{"formula": "Hf2O8TiV", "sg": "Pm", "xc": "PET-OMat-S (machine-learned potential)", "shear modulus (Hill average) [GPa]": 23.60, "Young's modulus (Hill average) [GPa]": 65.12}
{"formula": "Al3As2Sb", "sg": "I-4m2", "case": "on the lattice of Ga3As2Sb", "xc": "r²SCAN", "calculated smallest direct gap [eV]": 1.503}
{"formula": "HfPtSe4", "sg": "P2/m", "xc": "HSE", "calculated smallest direct gap [eV]": 1.243}
{"formula": "GeHfO4", "sg": "P2_1/m", "xc": "GGA-PBEsol", "mean distance from the Hf site to its 4 nearest neighbours [Å]": 1.976}